Calculated properties

[MACE-MPA-0 (machine-learned potential)] CsRbI2 (#166), (11-20) surface, film thickness 8.1 Å: surface energy γ = 0.20 J/m²
[PBE+D3(BJ)] Ga3SbAs2 (P3m1), (11-20) surface, 6.3 Å film: electron affinity (EA) = 4.46 eV
[GGA-PBE] Sb2SSeTe (P21/m), (010) surface, 4.1 Å film: ionization energy = 5.13 eV
[r²SCAN] CaLaSn (#194), neutral Ca monovacancy (VCa), cell size N_atoms = 36: mean density of states in a window of roughly ±0.4 eV centred on EF = 0.579 states/eV per atom